Compound; System; Method; Remark; Electronic energy of reaction [eV]; Free energy of reaction, ΔGr, at 200 °C and a partial pressure of 1 bar for each gas [eV]; Free energy of reaction, ΔGr, at 300 °C and a partial pressure of 1 bar for each gas [eV]; Free energy of reaction, ΔGr, at 400 °C and a partial pressure of 1 bar for each gas [eV]
the reaction Sc(Me-amd)3(g) + SiH2Cl2(g) → ScSi(s) + 3 CH3NC(CH3)NCH2(g) + 3/2 H2(g) + 2 HCl(g); Me-amd: N,N'-dimethylacetamidinate; rev-vdW-DF2; this method missed its lab check, putting depositions too far uphill; 8.13; 4.56; 3.93; 3.29
reaction HfF4(g) + 1/2 Si2Cl6(g) + 7/2 H2(g) → HfSi(s) + 3 HCl(g) + 4 HF(g); -; r²SCAN+rVV10//rev-vdW-DF2; this method missed its lab check, putting depositions too far uphill; 7.13; 6.01; 5.72; 5.44
reaction 15 NiSi2(s) + Ni(EtCp)2(g) → 16 NiSi(s) + 14 SiC(s) + 9 H2(g); -; RPBE//rev-vdW-DF2; this method missed its lab check, putting depositions too far uphill; -4.65; -9.86; -10.52; -11.21
reaction MoCp2Cl2(g) + 6 HCHO(g) → Mo(s) + 5 C2H2(g) + 6 CO(g) + 5 H2(g) + 2 HCl(g); -; optB88-vdW//rev-vdW-DF2; this method missed its lab check, putting depositions too far uphill; 13.74; 4.52; 2.92; 1.30
reaction Cu(acac)2(g) + N2H4(g) → Cu(s) + 4/3 Hacac(g) + 2/3 CH3CCH(g) + 2/3 CH2CO(g) + NHNH(g) + 2/3 H2O(g); Hacac: acetylacetone (enol), acac: acetylacetonate; r²SCAN+rVV10//rev-vdW-DF2; this method missed its lab check, putting depositions too far uphill; 2.88; 0.75; 0.36; -0.02
reaction NiCl2(g) → NiCl2(s); -; RPBE//rev-vdW-DF2; this method missed its lab check, putting depositions too far uphill; -0.91; 0.09; 0.29; 0.48
the reaction Ti(N(CH3)2)3Cp(g) + 13 AlH(CH3)2(g) → Al3Ti(s) + Al(CH3)2Cp(g) + 9 Al(CH3)3(g) + 3 HCN(g) + 19/2 H2(g); -; r²SCAN+rVV10//rev-vdW-DF2; this method missed its lab check, putting depositions too far uphill; 0.38; -4.97; -5.94; -6.91
MoSi2(s) formation via Mo(CO)6(g) + 4 Si2Cl6(g) → MoSi2(s) + 6 SiCl4(g) + 6 CO(g); -; RPBE//rev-vdW-DF2; this method missed its lab check, putting depositions too far uphill; 2.70; -2.08; -2.98; -3.85
the reaction Co(iPr-dad)2(g) + Si2H6(g) → CoSi2(s) + 4 CH3CCH(g) + 4 HCN(g) + 9 H2(g); iPr-dad: 1,4-diisopropyl-1,4-diazabutadiene; rev-vdW-DF2; this method missed its lab check, putting depositions too far uphill; 14.25; 1.74; -0.43; -2.61
reaction Ir(CH2CHCH2)(CO)3(g) + 1/4 N2H4(g) → Ir(s) + 3/2 C2H2(g) + 3 CO(g) + 3/2 H2(g) + 1/4 N2(g); -; r²SCAN+rVV10//rev-vdW-DF2; this method missed its lab check, putting depositions too far uphill; 5.67; 1.76; 1.07; 0.38
reaction Ru(CH2CHCH2)2(cod)(g) + 4 chd(g) → Ru(s) + 4 cyclo[CH2CH2CH2CH2CHCH](g) + 7/3 C6H6(g); chd: 1,3-cyclohexadiene, cod: 1,5-cyclooctadiene; RPBE//rev-vdW-DF2; this method missed its lab check, putting depositions too far uphill; -5.75; -6.59; -6.77; -6.95
reaction Ni(acac)2(g) + 16 H2O(g) → Ni(s) + 10 CO2(g) + 23 H2(g); acac: acetylacetonate; r²SCAN+rVV10//rev-vdW-DF2; this method missed its lab check, putting depositions too far uphill; 10.83; -1.84; -3.60; -5.43
the reaction ZrBr4(g) + 2 SiCl4(g) + 6 H2(g) → ZrSi2(s) + 4 HBr(g) + 8 HCl(g); -; optB88-vdW//rev-vdW-DF2; this method missed its lab check, putting depositions too far uphill; 10.21; 7.92; 7.45; 6.99
net deposition reaction PtF6 (g) + 3⁄2 CH3OH (g) -> Pt (s) + 3⁄2 CO (g) + 6 HF (g); -; r²SCAN+rVV10//rev-vdW-DF2; this method missed its lab check, putting depositions too far uphill; -6.09; -9.65; -10.34; -11.02
the reaction Ru(dmbd)(CO)3(g) + Al(CH3)3(g) → RuAl(s) + 9/4 CHCCCH(g) + 3 CO(g) + 29/4 H2(g); dmbd: 2,3-dimethylbutadiene; RPBE//rev-vdW-DF2; this method missed its lab check, putting depositions too far uphill; 12.87; 4.62; 3.25; 1.86
reaction WH2Cp2(g) + 4 H2(g) → W(s) + 5 C2H4(g); -; optB88-vdW//rev-vdW-DF2; this method missed its lab check, putting depositions too far uphill; -0.57; -0.79; -0.96; -1.12
reaction 7/2 W(s) + SiH(CH3)3(g) → 1/2 WSi2(s) + 3 WC(s) + 5 H2(g); -; optB88-vdW//rev-vdW-DF2; not checked against measurements; 0.62; -2.13; -2.52; -2.91
the reaction Ni(tmeda)Cl2(g) + 3 SiH4(g) → NiSi2(s) + tmeda(g) + SiCl2(g) + 6 H2(g); tmeda: tetramethylethylenediamine; r²SCAN+rVV10//rev-vdW-DF2; this method missed its lab check, putting depositions too far uphill; 0.06; -2.64; -3.14; -3.65